Simulation summary

HSE06 predicts that a defect pair of copper at the gallium position and antisite gallium on the arsenic sublattice (Cu_Ga–Ga_As) in ZB AsGa (lowest-energy configuration for each charge state) (remark: the spin is unsure) has a V_rel (q = 0) of 3.9 Å^3, a biaxial strain coefficient of the defect formation energy ((001) plane, tensile positive), lowest value over all orientations, charge state 0 of -42 meV/%, a biaxial strain coefficient of the defect formation energy ((001) plane, tensile positive), highest value over all orientations, charge state 0 of -9 meV/%, a lowest slope of formation energy vs. tensile strain among defect orientations, uniaxial stress along [110], charge 0 of -83 meV/% and a rate of change of the formation energy with uniaxial-stress tensile strain along [110], q = 0, highest value over orientations of 42 meV/%.

PBEsol predicts that nitrogen volume diffusion in crystalline fcc silver (remark: the same calculation in r2SCAN missed its lab check) has an activation energy for diffusion (including any defect formation energy) of 0.66 eV.

r2SCAN predicts that a defect pair of carbon at the nitrogen position and antisite nitrogen on the oxygen sublattice (C_N–N_O) in N2OSi2 (Cmc2_1) (charge +2, C1 symmetry, atom: the defect's C, with 1 N and 2 Si as neighbours) has a maximum eigenvalue of the atom's 3×3 on-site Hessian block (all other atoms frozen) of 56.2 eV/Å², a second-largest eigenvalue of the single-atom Hessian (all other atoms frozen) of 22.7 eV/Å² and an on-site IFC (softest axis, other atoms fixed) of 11.2 eV/Å².

rev-vdW-DF2 predicts that the conversion of adsorbed Co(acac)3 and adsorbed atomic oxygen into adsorbed Co(CH3C(O)CHC(CH2)O)(acac)2 and adsorbed OH on Co(0001) (acac: acetylacetonate) (remark: this method missed its lab check; the barrier may be far too high, as the path may not begin at the reactant's lowest pose; only an estimate, as no saddle converged) has an activation barrier with respect to the separately adsorbed reactants of 1.04 eV.

harmonic transition-state theory on optB88-vdW//rev-vdW-DF2 gives the reaction AlH2(iPr-amd)* → AlH(iPr-amd)* + H* on Al/Cu-terminated θ-CuAl2(101) (iPr-amd: N,N'-diisopropylacetamidinate) (remark: the same calculation in rev-vdW-DF2 missed its lab check on barriers) a log10 of the forward rate constant in s⁻¹ at 200 °C of 11.5, a log10 of the forward rate constant in s⁻¹ at 300 °C of 11.8, a log10 of the forward rate constant in s⁻¹ at 400 °C of 12.1, a 300 °C reverse rate constant per site at unit coverages, log10(k/s⁻¹) of 8.1 and a log10 γ at 300 °C, γ = reaction probability per gas-surface collision of 0.0.

one-shot HSE06 on r2SCAN+rVV10 orbitals and geometries gives a free-standing (-111) film of 6 cation layers cut from monoclinic (P21/c) ZrO2 (with 2 H2O taken up on each face, doped with 1 La for Zr and 1 interstitial H per 44 Å² cell, dopants in the second cation layer) (remark: the same calculation in r2SCAN+rVV10 missed its lab check) a relative energy of La at this site vs. the film center (negative if more stable here) of -0.217 eV per La.

HSE06 on r2SCAN geometries predicts that an O atom (bonded to 3 Ga; 3.40 Å from the defect) at interstitial H (charge +1; as a hydroxyl; nearest metals Ga at 2.4 Å, Ga at 2.7 Å, In at 2.8 Å, In at 2.8 Å and In at 2.8 Å) in amorphous In-Ga mixed oxide with a molar In-to-Ga ratio of 1:1 (remark: such values missed their lab check; a learned potential made the glass) has a ¹⁷O quadrupole coupling C_Q (eQV_zz/h) of 6.23 MHz.

harmonic transition-state theory on optB88-vdW//rev-vdW-DF2 gives the decomposition of surface-bound RhCl(PF3)2 to surface-bound Rh(PF3)2 and Cl on Rh(111) with 11.4 coadsorbed Al atoms per nm² (1.57 nm² of surface per periodic cell) (remark: the same calculation in rev-vdW-DF2 missed its lab check on clean surfaces' barriers; the surface itself rearranges; the layer rearranges into a lower form than its reference; an adsorbed state may be short-lived; it may split as it lands; counts from the reactant's rearranged layer; the top may be too high, as its layer is in a higher form than the reactant's; the search may have missed a lower arrangement of the layer; may be too fast, as any rise to the separated fragments isn't counted) a log10 of the forward rate constant in s⁻¹ at 200 °C of 11.7, a log10 of the forward rate constant in s⁻¹ at 300 °C of 11.8 and a log10 of the forward rate constant in s⁻¹ at 400 °C of 12.0.

r2SCAN+rVV10 gives GaMe3 adsorbed on Ge(110), with one H on each top Ge atom (not dissociated, surface concentration 0.74E14 cm-2) a total Bader charge summed over the adsorbate atoms, net of nuclear charge of -0.04 e and a vacuum level shift upon adsorption of 0.15 eV.

PBEsol predicts that the clean RuO2(110) surface with an adsorbed Sn_4 cluster (most favorable stacked or standing-up configuration) (remark: the slab's magnetism may be an artefact; the heaped form may be barely stable, or a saddle) has a r_min(Sn-Sn) within the cluster of 2.85 Å, a shortest distance to a surface O atom of 2.09 Å, a cluster net charge from Bader analysis of 2.51 e, a Σm_Hirshfeld over the cluster atoms (spin only) of 0.0 μ_B and a cluster–substrate binding energy excluding the relaxation of the detached cluster (positive = bound) of 5.88 eV.

r2SCAN+rVV10 gives the etch step (*GeH)(*Si)2Si(OH) + H2O(g) + H2O(g) → (*Si)2Si(OH)2 + *GeH2 + H2O(g) (H2O breaking the Si-Ge dimer bond, with a second H2O as the proton's relay) on Si0.5Ge0.5(100) with each Si–Ge dimer capped by OH at Si and H at Ge, alternating sides along the row (initial d(Si–O) = 1.66 Å, d(Si–Si) = 2.35 and 2.36 Å, d(Si–Ge) = 2.47 Å at the reacting Si, 2.47 Å bond cleaved, 1.22 nm² supercell) (remark: this method missed its lab check on barriers; one random arrangement of the alloy) an E(TS) − E(adsorbed reactants) of 1.12 eV, a transition-state energy relative to the separated reactants of -0.23 eV and a reverse barrier from the adsorbed products of 1.21 eV.

r2SCAN gives a Zn atom (bonded to 4 O; 3.36 Å from the defect) at an O vacancy (charge 0; the missing O was bonded to 2 In and 1 Zn; nearest metals In at 1.6 Å, Zn at 1.6 Å, In at 2.1 Å, Zn at 2.9 Å and Zn at 3.2 Å) in amorphous In-Zn mixed oxide with a molar In-to-Zn ratio of 1:2 (remark: not checked against measurements; a learned potential made the glass; with the core hole its sign may differ) an initial-state Zn 1s core-level binding energy shift relative to the Zn average in the defect-free film of -0.20 eV and an initial-state contribution to the Zn 1s binding energy shift, referenced to the same atom with no defect present of -0.02 eV.